Simulation summary

1. Fe1 Sb1 V1 (P6₃/mmc), +3% uniaxial strain along [1-100]: HISS theoretical band gap 0.0 eV
2. Cd2 Hg1 Te5 Zn2 (R3m): PET-OMAD-S+D3(BJ) (machine-learned potential) heat of formation -0.2 eV/atom
3. Al1 Au1 Nb1 (I4mm): MACE-MPA-0 (machine-learned potential) lowest q = 0 optical phonon frequency ν_opt (minus sign if imaginary) 105.1 1/cm
4. Be2 S3 Te2 Zn3 (R3m): HSE06 theoretical E_g^dir 1.472 eV, hole effective mass (harmonic mean over directions) 0.337 m_0
5. tau-manganese aluminum (P4/mmm), -0.5% uniaxial strain along [100]: r²SCAN+rVV10 net magnetization 1.3 μB/atom
6. Rh1 Ti2 (I4/mmm), -3.6% biaxial strain in the (001) plane: PBEsol+DMFT theoretical band gap 0.0 eV [expt.: unstrained Rh1 Ti2 (phase not stated): band gap = 0 eV (a metal, no gap)]
7. In1 N3 Sc1 Y1 (P3m1), -2% biaxial strain in the (0001) plane: r2SCAN V/N 13 Å³ per atom
8. Al1 Zn3 (C2/m), +1% biaxial strain in the (010) plane: PBEsol lowest q = 0 optical phonon frequency ν_opt (minus sign if imaginary) 80.15 1/cm
9. CsAu2PSe4 (I222), at 1.5 GPa: SOGGA V/N 27 Å³ per atom
10. Sn2GePb5 (Pm), +4.5% biaxial strain in the (001) plane: PBEsol+SOC electronic density of states near the Fermi level (within about 0.2 eV) 0.205 states/eV per atom
11. boron monoselenide (R-3m), at 1.5 GPa: rev-vdW-DF2 lowest q = 0 optical phonon frequency ν_opt (minus sign if imaginary) 128.2 1/cm
12. Mg2 S1 Te1 (P3m1), +1.5% biaxial strain in the (0001) plane: rSCAN V/N 28 Å³ per atom
13. theta-alumina (C2/m): PET-OMat-S (machine-learned potential) lattice thermal conductivity at 300 K, averaged over x, y and z 31.70 W/m·K, isotopically pure lattice thermal conductivity κ_pure at 300 K, averaged over x, y and z 31.75 W/m·K [expt.: Al2O3 (alumina): thermal conductivity = 35 W/(m K)]
14. Al1 Ga3 O10 Sr4 (Fmm2): PBEsol Voigt–Reuss–Hill shear modulus 52.14 GPa, VRH-averaged elastic modulus E 136.8 GPa, polycrystalline Poisson's ratio ν (Hill average) 0.312, longitudinal sound velocity v_l (polycrystalline) 6.037 km s⁻¹, S-wave velocity of the polycrystalline material 3.155 km s⁻¹
15. In1 Lu1 Mg2 Y2 (P-3m1): r2SCAN V/N 26 Å³ per atom
16. Cs1 La2 O4 Rb1 (P-6m2), -1.5% biaxial strain in the (0001) plane: HSE06+BSE refractive index at 589 nm including excitonic effects 2.058